Relaxed structures from a DFT study of Mn on B's site at the B core of the 30° Shockley partial in BP (F-43m)

They can include metastable forms and reference structures, such as a clean host or a free molecule. Learned potentials proposed many of the starting structures, and made any amorphous part.

The defect in the dipole's cell (B287MnP288, charge +2, net moment 2 μB), relaxed in r2SCAN:
576
Lattice="17.1489 -15.7539 0.7958 16.2748 15.7539 -0.6512 0 0 12.8304" pbc="T T T"
P 10.004 7.533 -0.247
B 11.873 8.19 -0.163
B 22.995 8.185 -0.196
P 13.77 4.907 -0.102
P 19.334 4.91 -0.077
B 15.623 5.561 -0.081
B 21.172 5.572 -0.116
P 15.606 7.525 -0.097
P 21.155 7.526 -0.132
B 17.459 8.176 -0.091
P 17.465 10.139 -0.075
P 11.888 10.17 -0.15
B 13.763 10.809 -0.089
B 19.315 10.79 -0.09
P 17.543 2.288 -0.006
B 13.818 2.943 -0.046
B 19.378 2.949 -0.026
P 13.807 12.777 -0.032
P 19.34 12.752 -0.042
B 15.681 13.431 -0.004
P 10.335 -0.368 0.146
P 15.794 -0.333 0.089
B 12.128 0.313 0.077
B 17.627 0.325 0.075
B 23.158 0.36 0.088
B 10.368 -2.344 0.242
B 21.461 -2.289 0.234
P 23.415 -5.563 0.37
B 8.579 -5.027 0.377
P 8.58 -3.115 0.372
P 25.288 -2.886 0.434
P 6.72 -5.63 0.466
B 25.285 -4.883 0.459
B 4.904 -2.349 0.568
B 27.199 -2.25 0.711
P 4.955 -0.355 0.697
B 3.173 0.331 0.776
P 32.95 -0.336 0.901
B 31.127 0.342 0.937
P 3.364 2.308 0.952
B 5.264 2.948 1.029
P 27.341 -0.275 1.052
P 5.305 4.918 1.101
B 27.599 3.036 1.232
P 27.623 4.977 1.262
B 7.187 5.545 1.257
B 9.069 8.203 1.325
P 9.144 2.238 1.43
P 10.962 4.898 1.423
B 23.922 5.633 1.399
P 23.92 7.566 1.391
P 25.769 2.41 1.451
B 11.003 2.927 1.49
B 22.129 2.976 1.534
P 16.558 4.907 1.534
P 22.099 4.936 1.482
B 12.824 5.56 1.48
B 18.404 5.561 1.526
P 12.812 7.531 1.458
P 18.384 7.521 1.51
B 14.675 8.181 1.5
B 20.23 8.174 1.483
P 14.687 10.149 1.517
P 20.229 10.129 1.496
B 16.548 10.8 1.537
P 7.673 -0.543 1.595
P 14.763 2.287 1.585
P 20.307 2.298 1.585
B 16.606 2.944 1.585
P 16.588 12.766 1.589
B 18.445 13.423 1.586
P 14.97 -13.431 1.745
B 16.826 -12.771 1.738
P 13.028 -0.342 1.715
P 18.561 -0.332 1.692
P 24.063 -0.283 1.721
B 9.384 0.29 1.716
B 14.859 0.324 1.686
B 20.382 0.334 1.677
P 16.87 -10.806 1.802
B 18.73 -10.156 1.821
P 18.745 -8.189 1.848
B 15.038 -7.527 1.843
P 15.021 -5.568 1.834
B 16.866 -4.914 1.826
P 11.29 -2.977 1.849
P 16.82 -2.952 1.783
B 13.114 -2.305 1.791
B 18.662 -2.295 1.785
B 13.19 -10.133 1.852
P 13.193 -8.18 1.872
B 20.608 -7.54 1.891
P 20.598 -5.57 1.878
B 11.321 -4.935 1.887
B 22.459 -4.91 1.938
P 22.424 -2.939 1.88
B 24.276 -2.243 1.942
P 24.352 -8.218 2.032
B 9.497 -7.555 1.972
P 9.491 -5.615 1.976
B 7.648 -2.438 1.963
B 25.751 0.542 1.991
P 26.232 -5.561 2.1
B 5.797 -4.983 2.093
P 5.809 -3.038 2.123
B 28.113 -4.924 2.24
P 28.153 -2.951 2.3
B 6.024 0.293 2.274
B 30.053 -2.313 2.376
P 2.265 -0.344 2.359
B 0.448 0.333 2.396
P 30.24 -0.333 2.528
B 28.461 0.345 2.592
P 6.213 2.256 2.625
P 28.52 2.337 2.768
B 8.131 2.864 2.941
P 8.133 4.865 2.904
B 26.7 5.626 2.885
B 24.835 3.128 3.002
P 24.841 5.028 2.985
B 10.005 5.543 2.993
P 10.006 7.531 2.96
B 11.876 8.184 3.047
B 22.996 8.193 3.018
P 11.961 2.275 3.143
P 23.055 2.337 3.134
P 13.767 4.907 3.107
P 19.335 4.912 3.133
B 15.622 5.56 3.128
B 21.172 5.577 3.093
P 15.606 7.526 3.111
P 21.155 7.531 3.078
B 17.46 8.178 3.117
P 17.468 10.142 3.133
P 11.893 10.16 3.06
B 13.766 10.804 3.122
B 19.321 10.793 3.117
P 17.546 2.29 3.203
B 13.813 2.941 3.165
B 19.379 2.952 3.182
P 13.813 12.771 3.179
P 19.355 12.757 3.163
B 15.684 13.429 3.209
P 17.731 -13.438 3.329
P 15.804 -0.332 3.299
P 21.297 -0.321 3.305
B 12.07 0.314 3.306
B 17.634 0.327 3.285
B 23.082 0.356 3.255
B 14.079 -12.756 3.375
B 19.602 -12.777 3.357
P 14.107 -10.796 3.433
P 19.652 -10.812 3.425
B 15.955 -10.145 3.416
P 15.963 -8.183 3.442
B 17.816 -7.532 3.448
P 17.801 -5.569 3.438
B 14.092 -4.917 3.438
P 14.05 -2.957 3.397
P 19.609 -2.953 3.412
B 15.884 -2.296 3.375
B 21.454 -2.284 3.438
P 10.234 -0.374 3.376
B 21.526 -10.17 3.488
P 10.429 -8.192 3.55
P 21.545 -8.195 3.51
B 12.269 -7.531 3.487
P 12.255 -5.578 3.479
B 19.654 -4.917 3.461
B 10.353 -2.329 3.455
B 23.416 -7.545 3.602
P 23.42 -5.558 3.573
B 8.553 -4.958 3.592
P 8.54 -2.998 3.589
P 25.306 -2.882 3.615
P 6.715 -5.616 3.68
B 25.293 -4.879 3.657
B 4.936 -2.353 3.774
B 27.236 -2.27 3.897
P 5.075 -0.374 3.881
B 25.803 0.535 3.893
B 3.244 0.321 3.957
P 27.491 -0.3 4.142
P 32.954 -0.338 4.13
B 31.144 0.338 4.164
P 3.376 2.301 4.152
B 5.271 2.939 4.226
P 5.31 4.914 4.303
B 27.623 3.037 4.399
P 25.803 2.396 4.484
P 27.631 4.976 4.453
B 7.19 5.544 4.461
B 9.069 8.203 4.531
P 9.118 2.228 4.647
P 10.956 4.893 4.633
B 23.928 5.624 4.61
P 23.922 7.561 4.608
B 10.99 2.918 4.701
B 22.133 2.977 4.733
P 16.559 4.907 4.743
P 22.101 4.935 4.691
B 12.821 5.556 4.69
B 18.403 5.562 4.735
P 12.811 7.528 4.668
P 18.383 7.521 4.719
B 14.675 8.179 4.71
B 20.228 8.173 4.693
P 14.689 10.146 4.727
P 20.226 10.127 4.708
B 16.55 10.799 4.746
P 24.188 -0.273 4.781
P 14.765 2.288 4.791
P 20.311 2.298 4.795
B 16.607 2.945 4.793
P 16.593 12.764 4.797
B 18.451 13.423 4.791
B 16.828 -12.768 4.949
P 13.043 -0.341 4.906
P 18.565 -0.331 4.912
B 14.867 0.324 4.884
B 20.389 0.335 4.891
P 14.975 -13.432 4.952
P 16.871 -10.804 5.01
B 18.731 -10.153 5.03
P 15.022 -5.567 5.043
B 16.866 -4.913 5.034
P 11.293 -2.978 5.049
P 16.821 -2.951 4.992
B 13.117 -2.304 4.993
B 18.664 -2.295 4.994
B 9.276 0.279 4.985
B 13.195 -10.131 5.054
P 13.196 -8.178 5.077
P 18.747 -8.186 5.055
B 15.039 -7.526 5.05
B 20.61 -7.536 5.098
P 20.604 -5.565 5.083
B 11.323 -4.936 5.088
B 22.468 -4.904 5.141
P 22.442 -2.928 5.075
B 24.307 -2.233 5.122
P 24.354 -8.219 5.237
B 9.499 -7.558 5.166
P 9.493 -5.618 5.163
P 26.233 -5.561 5.303
B 5.792 -4.986 5.31
B 7.622 -2.43 5.262
B 28.114 -4.93 5.448
P 5.795 -3.045 5.353
P 28.157 -2.959 5.503
B 5.91 0.311 5.548
B 30.05 -2.314 5.586
P 2.293 -0.345 5.551
B 0.475 0.332 5.594
P 7.612 -0.538 5.664
P 30.203 -0.33 5.745
B 28.39 0.36 5.78
P 6.189 2.269 5.847
P 28.501 2.336 5.959
P 8.127 4.869 6.114
B 26.71 5.617 6.083
B 8.121 2.873 6.153
B 24.888 3.002 6.156
P 24.875 4.959 6.173
B 10.003 5.544 6.201
P 10.004 7.533 6.168
B 22.995 8.186 6.227
P 11.97 2.276 6.347
P 23.084 2.327 6.325
P 13.769 4.908 6.315
P 19.335 4.91 6.341
B 15.623 5.561 6.337
B 21.173 5.571 6.3
P 15.605 7.525 6.32
P 21.155 7.526 6.287
B 11.875 8.185 6.257
B 17.459 8.177 6.326
P 17.464 10.14 6.343
P 11.891 10.162 6.27
B 13.765 10.805 6.331
B 19.315 10.79 6.328
B 23.221 0.379 6.393
P 17.546 2.289 6.412
B 13.817 2.943 6.371
B 19.381 2.949 6.389
P 13.813 12.772 6.388
P 19.339 12.753 6.376
B 15.686 13.43 6.416
P 17.738 -13.438 6.533
P 15.796 -0.333 6.511
P 21.379 -0.323 6.489
B 12.127 0.313 6.493
B 17.63 0.325 6.496
B 14.071 -12.761 6.579
B 19.608 -12.78 6.561
P 14.104 -10.798 6.638
P 19.655 -10.814 6.63
B 15.954 -10.146 6.623
P 15.964 -8.183 6.649
P 17.805 -5.567 6.645
B 14.089 -4.917 6.646
P 14.047 -2.956 6.605
P 19.62 -2.948 6.616
B 15.882 -2.296 6.583
B 21.476 -2.287 6.638
P 10.334 -0.368 6.562
B 21.528 -10.173 6.693
P 21.546 -8.197 6.715
B 12.268 -7.533 6.693
B 17.817 -7.531 6.655
P 12.25 -5.578 6.687
B 19.66 -4.914 6.667
B 10.367 -2.344 6.658
P 10.426 -8.19 6.754
B 23.417 -7.548 6.808
P 23.42 -5.56 6.777
B 8.578 -5.026 6.795
P 8.579 -3.114 6.789
P 25.305 -2.886 6.814
P 6.72 -5.629 6.888
B 25.292 -4.883 6.862
B 4.903 -2.349 6.986
B 27.227 -2.285 7.097
P 4.955 -0.354 7.116
B 3.172 0.331 7.196
P 27.459 -0.324 7.34
P 32.965 -0.337 7.329
B 31.149 0.338 7.362
P 3.363 2.308 7.368
B 5.264 2.948 7.445
P 5.305 4.918 7.516
B 27.636 3.033 7.614
P 27.633 4.976 7.66
B 7.187 5.546 7.672
B 9.067 8.204 7.74
P 9.144 2.238 7.846
P 25.822 2.395 7.757
P 10.961 4.898 7.84
B 23.943 5.597 7.8
P 23.929 7.546 7.806
B 25.845 0.496 7.875
B 11.002 2.927 7.906
B 22.148 2.966 7.931
P 22.11 4.927 7.894
B 12.823 5.56 7.898
B 18.405 5.56 7.943
P 12.811 7.532 7.878
P 18.385 7.521 7.927
B 14.674 8.181 7.918
B 20.23 8.173 7.9
P 14.686 10.149 7.937
P 20.23 10.128 7.913
P 7.672 -0.542 8.011
P 14.763 2.287 8.001
P 20.322 2.295 7.996
B 16.607 2.944 8.001
P 16.559 4.906 7.951
B 16.547 10.8 7.956
P 16.587 12.766 8.01
B 18.444 13.424 8.005
P 13.027 -0.343 8.131
P 18.587 -0.333 8.107
P 24.127 -0.346 8.059
B 9.383 0.29 8.131
B 14.858 0.324 8.102
B 20.431 0.332 8.081
P 14.973 -13.431 8.156
B 16.828 -12.77 8.154
P 16.871 -10.806 8.216
B 18.732 -10.155 8.236
P 15.023 -5.568 8.248
B 16.869 -4.913 8.24
P 16.825 -2.951 8.197
B 13.114 -2.306 8.206
B 18.672 -2.295 8.197
B 13.197 -10.134 8.261
P 13.196 -8.18 8.284
P 18.747 -8.188 8.262
B 15.04 -7.527 8.257
B 20.61 -7.541 8.305
P 20.601 -5.571 8.29
B 11.321 -4.938 8.302
B 22.465 -4.917 8.349
P 11.289 -2.979 8.264
P 22.432 -2.948 8.286
B 24.302 -2.284 8.349
P 24.352 -8.218 8.446
B 9.501 -7.562 8.384
P 9.492 -5.619 8.39
B 7.648 -2.438 8.379
P 26.229 -5.559 8.513
B 5.798 -4.983 8.511
P 5.809 -3.038 8.541
B 28.108 -4.924 8.658
P 28.145 -2.949 8.717
B 6.025 0.294 8.691
B 30.045 -2.31 8.792
P 2.263 -0.344 8.782
B 0.445 0.332 8.822
P 30.222 -0.33 8.942
B 28.42 0.358 8.99
P 6.213 2.257 9.041
P 28.516 2.345 9.179
P 8.132 4.866 9.32
B 26.713 5.611 9.294
B 8.131 2.864 9.356
B 24.873 3.048 9.419
P 24.865 4.988 9.39
B 10.004 5.545 9.408
P 10.003 7.534 9.377
B 23.002 8.18 9.43
P 13.767 4.906 9.522
P 19.339 4.908 9.546
B 15.622 5.56 9.544
B 21.179 5.568 9.506
P 15.605 7.525 9.527
P 21.158 7.525 9.491
B 11.872 8.189 9.465
B 17.46 8.177 9.532
P 17.467 10.141 9.549
P 11.885 10.169 9.48
B 13.759 10.81 9.54
B 19.321 10.793 9.533
P 11.961 2.275 9.558
P 17.551 2.288 9.616
P 23.053 2.338 9.556
B 13.813 2.94 9.58
B 19.388 2.946 9.595
P 13.8 12.779 9.6
P 19.355 12.757 9.58
B 15.673 13.431 9.627
P 17.727 -13.438 9.747
P 15.81 -0.333 9.711
P 21.344 -0.334 9.719
B 12.068 0.313 9.721
B 17.645 0.325 9.695
B 23.161 0.351 9.682
B 14.077 -12.754 9.789
B 19.6 -12.778 9.774
P 14.108 -10.792 9.847
P 19.651 -10.813 9.841
B 15.956 -10.144 9.831
P 14.051 -2.958 9.811
P 19.615 -2.951 9.825
B 15.887 -2.296 9.788
P 10.233 -0.375 9.791
B 21.524 -10.171 9.903
P 15.965 -8.181 9.856
P 21.543 -8.197 9.925
B 12.27 -7.536 9.901
B 17.818 -7.532 9.862
P 12.254 -5.581 9.893
P 17.803 -5.567 9.853
B 14.093 -4.918 9.852
B 19.66 -4.917 9.875
B 10.352 -2.33 9.869
B 21.474 -2.296 9.853
Mn 25.331 0.764 9.91
P 10.429 -8.199 9.962
B 23.415 -7.549 10.018
P 23.415 -5.564 9.989
B 8.554 -4.962 10.007
P 8.54 -3 10.004
P 25.29 -2.895 10.042
P 6.718 -5.623 10.093
B 25.286 -4.887 10.077
B 4.936 -2.352 10.19
B 27.196 -2.246 10.299
P 5.075 -0.374 10.297
B 3.244 0.321 10.374
P 27.359 -0.25 10.497
P 32.928 -0.336 10.551
B 31.099 0.342 10.592
P 3.376 2.301 10.567
B 5.271 2.939 10.641
P 5.309 4.914 10.719
B 27.647 3.061 10.835
P 27.64 5 10.878
B 7.189 5.544 10.877
B 9.067 8.205 10.948
P 10.956 4.893 11.048
B 23.939 5.595 11.026
P 23.928 7.545 11.016
P 9.119 2.228 11.062
P 25.816 2.551 11.056
B 10.99 2.918 11.115
P 22.105 4.927 11.107
B 12.82 5.557 11.105
B 18.405 5.56 11.147
P 12.81 7.529 11.083
P 18.384 7.52 11.132
B 14.674 8.18 11.124
B 20.229 8.171 11.105
P 14.686 10.148 11.141
P 20.227 10.125 11.121
P 14.766 2.287 11.204
P 20.313 2.294 11.21
B 16.609 2.943 11.205
B 22.138 2.966 11.169
P 16.56 4.906 11.156
B 16.549 10.8 11.16
P 16.59 12.765 11.211
B 18.449 13.423 11.205
P 13.044 -0.342 11.318
P 18.573 -0.334 11.318
B 14.868 0.323 11.295
B 20.409 0.33 11.306
P 14.96 -13.43 11.374
B 16.82 -12.77 11.366
P 16.867 -10.806 11.427
B 18.728 -10.155 11.445
B 16.868 -4.913 11.449
P 16.822 -2.951 11.405
B 13.117 -2.306 11.407
B 18.668 -2.296 11.407
P 24.079 -0.346 11.393
B 9.277 0.278 11.4
B 13.204 -10.123 11.472
P 13.198 -8.173 11.494
P 18.744 -8.188 11.471
B 15.042 -7.524 11.466
B 20.608 -7.541 11.514
P 15.023 -5.566 11.458
P 20.598 -5.571 11.5
B 11.323 -4.939 11.503
P 11.293 -2.98 11.463
P 22.422 -2.948 11.505
B 9.501 -7.565 11.58
P 9.493 -5.622 11.577
B 22.462 -4.919 11.561
B 24.298 -2.278 11.578
P 24.352 -8.219 11.654
P 26.225 -5.557 11.725
B 5.793 -4.987 11.721
B 7.623 -2.431 11.676
P 5.797 -3.046 11.766
B 28.098 -4.907 11.863
P 28.126 -2.921 11.928
B 30.022 -2.301 12.003
P 2.288 -0.344 11.963
B 0.466 0.333 12.007
B 5.913 0.311 11.962
P 7.614 -0.539 12.078
P 30.113 -0.317 12.164
B 28.244 0.386 12.228
P 6.189 2.269 12.262
P 28.476 2.349 12.413
P 8.128 4.869 12.53
B 26.705 5.621 12.513
B 8.121 2.873 12.568
P 24.86 4.98 12.625
B 10.003 5.544 12.616
B 24.868 3.022 12.684
P 11.971 2.276 12.761
P 23.065 2.321 12.771
P 17.734 -13.438 12.949
P 21.332 -0.327 12.933
B 14.059 -12.761 13.005
B 19.606 -12.78 12.975
P 19.653 -10.814 13.046
B 15.951 -10.148 13.041
P 14.046 -2.956 13.02
P 19.609 -2.952 13.035
B 15.882 -2.296 12.997
P 14.1 -10.797 13.06
B 21.527 -10.174 13.109
P 15.962 -8.184 13.065
P 21.544 -8.198 13.133
B 12.267 -7.532 13.111
B 17.815 -7.533 13.071
P 12.25 -5.577 13.103
P 17.801 -5.569 13.062
B 14.089 -4.916 13.061
B 19.655 -4.917 13.085
P 10.424 -8.186 13.175
B 23.415 -7.549 13.226
